compound; symmetry; case; theory; remark; result
antiperovskite Ba3SnO; Pm-3m; +3% axial strain in the [001] direction; MACE-MPA-0 (machine-learned potential); -; wavenumber of the lowest-lying optical phonon at the Brillouin zone centre (negative if imaginary) 39.01 cm⁻¹
BeHgSiSe4; I-4; -; GGA-PBEsol; -; wavenumber of the lowest-lying optical phonon at the Brillouin zone centre (negative if imaginary) 53.01 cm⁻¹
Fe3GaN; Cmcm; -; GGA-PBEsol; -; wavenumber of the lowest-lying optical phonon at the Brillouin zone centre (negative if imaginary) 100.0 cm⁻¹
Pt5AgSe; P4/mmm; -; SevenNet-0 (machine-learned potential); -; wavenumber of the lowest-lying optical phonon at the Brillouin zone centre (negative if imaginary) -26.94 cm⁻¹
Pb2LaNbO6; C2/m; -; MACE-MPA-0 (machine-learned potential); -; wavenumber of the lowest-lying optical phonon at the Brillouin zone centre (negative if imaginary) -58.27 cm⁻¹
C24H22N2O4; P-1; under 1.5 GPa pressure; rVV10; -; wavenumber of the lowest-lying optical phonon at the Brillouin zone centre (negative if imaginary) 41.20 cm⁻¹
MgCdZnPbS4; I-4; -; PET-OMAD-S (machine-learned potential); -; wavenumber of the lowest-lying optical phonon at the Brillouin zone centre (negative if imaginary) 52.82 cm⁻¹
MnFe8Co3Ni4; P4mm; -; PET-OMat-S (machine-learned potential); -; wavenumber of the lowest-lying optical phonon at the Brillouin zone centre (negative if imaginary) 39.81 cm⁻¹
Ca2Ag; Pnma; -; PET-OMAD-S (machine-learned potential); -; wavenumber of the lowest-lying optical phonon at the Brillouin zone centre (negative if imaginary) 30.59 cm⁻¹
Mn2NiPd; P4/nmm; -; PET-OMat-S (machine-learned potential); not the ground state; wavenumber of the lowest-lying optical phonon at the Brillouin zone centre (negative if imaginary) 70.63 cm⁻¹
Na2CuBi3ZrS8; C2/m; -; PET-OMat-S (machine-learned potential); -; wavenumber of the lowest-lying optical phonon at the Brillouin zone centre (negative if imaginary) -77.28 cm⁻¹
Ge2ZrSnO6; Pm; -; MACE-MPA-0 (machine-learned potential); -; wavenumber of the lowest-lying optical phonon at the Brillouin zone centre (negative if imaginary) 75.87 cm⁻¹
V11Mo; Immm; -; GGA-PBEsol; -; wavenumber of the lowest-lying optical phonon at the Brillouin zone centre (negative if imaginary) 145.3 cm⁻¹
ScZrTaO6; P-31c; -; SevenNet-0 (machine-learned potential); -; wavenumber of the lowest-lying optical phonon at the Brillouin zone centre (negative if imaginary) 42.42 cm⁻¹
HfNi4Au; F-43m; -; SevenNet-l3i5 (machine-learned potential); -; wavenumber of the lowest-lying optical phonon at the Brillouin zone centre (negative if imaginary) 89.01 cm⁻¹
Hf3TaC4; Pm-3m; -; PET-MAD-S 1.6 (machine-learned potential); -; wavenumber of the lowest-lying optical phonon at the Brillouin zone centre (negative if imaginary) 123.4 cm⁻¹
Y6PdIn2; P-62m; -; MACE-MPA-0 (machine-learned potential); -; wavenumber of the lowest-lying optical phonon at the Brillouin zone centre (negative if imaginary) 44.99 cm⁻¹
Tl2SiS3; C2/m; -; GGA-PBEsol; -; "wavenumber of the lowest-lying optical phonon at the Brillouin zone centre (negative if imaginary) 13.73 cm⁻¹; mean high-frequency relative permittivity 7.424; long-wavelength index of refraction (isotropic average) 2.725"
Ni2Fe; P2/m; -; MACE-MPA-0 (machine-learned potential); -; wavenumber of the lowest-lying optical phonon at the Brillouin zone centre (negative if imaginary) 113.4 cm⁻¹
LaPdAl5; P4/mmm; -; PET-OMat-S (machine-learned potential); -; wavenumber of the lowest-lying optical phonon at the Brillouin zone centre (negative if imaginary) 109.9 cm⁻¹
ZrTi4Co; P4/mmm; -; SevenNet-l3i5 (machine-learned potential); -; wavenumber of the lowest-lying optical phonon at the Brillouin zone centre (negative if imaginary) 61.54 cm⁻¹
Cd4Se2STe; I-42m; -; PET-OMat-S (machine-learned potential); -; wavenumber of the lowest-lying optical phonon at the Brillouin zone centre (negative if imaginary) 41.44 cm⁻¹
Zr4Rh4Sb3As; P-43m; -; GGA-PBEsol; -; wavenumber of the lowest-lying optical phonon at the Brillouin zone centre (negative if imaginary) 115.0 cm⁻¹
MgSc2S4 (magnesium scandium sulfide); Fd-3m; +3% axial strain in the [001] direction; GGA-PBEsol; -; "wavenumber of the lowest-lying optical phonon at the Brillouin zone centre (negative if imaginary) 85.46 cm⁻¹; mean high-frequency relative permittivity 6.618; long-wavelength index of refraction (isotropic average) 2.572"